| crystal | symmetry | system | method | remark | energy of substitution [eV] |
|---|---|---|---|---|---|
| Pb<sub>4</sub>Sn<sub>2</sub>Se<sub>5</sub>Te | P3m1, #156 | sodium at the lead position (site 1 of 4), 1 of 12 replaced | DFT (PBEsol) | doubtful | -0.63 |
| Sr2MgTeO6 | C2/m | Cl substituting for O (5-fold site), 1 in 24 | SevenNet-0 (machine-learned potential) | - | 2.95 |
| kesterite BeCu<sub>2</sub>SnSe<sub>4</sub> | - | bismuth at the tin position, 1 of 4 replaced | hybrid DFT (HSE06) | doubtful: it includes the strain energy of another functional's geometry | 1.44 |
| VPt<sub>7</sub>Ge<sub>2</sub> | I4/mmm, #139 | titanium at the vanadium position, 1 of 5 replaced | DFT (PBEsol) | - | -1.76 |
| MgLa<sub>2</sub>SiO<sub>6</sub> | R-3, #148 | gallium at the magnesium position, 1 of 7 replaced | MS1 | doubtful: it includes the strain energy of another functional's geometry | 5.37 |
| NbW7 | P4/mmm | Hf substituting for Nb, 1 in 4 | hybrid DFT (HSE06) | - | 0.56 |
| ReSeTe | - | antimony at the selenium position (site 1 of 2) in a sheet, 1 of 12 replaced | PET-MAD-S 1.6 (machine-learned potential) | - | 1.06 |
| Hf<sub>2</sub>ZrAl | P4/mmm, #123 | lead at the aluminum position, 1 of 8 replaced | r²SCAN+SOC | - | 0.63 |
| Ba<sub>2</sub>SrTaO<sub>6</sub> | P2<sub>1</sub>/c, #14 | potassium at the strontium position, 1 of 4 replaced | DFT (LDA) | doubtful: it includes the strain energy of another functional's geometry | 5.05 |
| chalcopyrite CdGeAs<sub>2</sub> | - | silicon at the germanium position, 1 of 8 replaced | DFT (PBEsol) | - | -0.17 |
| BaSr<sub>2</sub>Cu | R3m, #160 | calcium at the strontium position (site 2 of 2), 1 of 14 replaced | r²SCAN+SOC | - | 0.04 |
| Ga<sub>3</sub>AlPSb<sub>3</sub> | Amm2, #38 | selenium at the antimony position (next to 4 Ga), 1 of 12 replaced | hybrid DFT (HSE06) | doubtful: it includes the strain energy of another functional's geometry | 0.00 |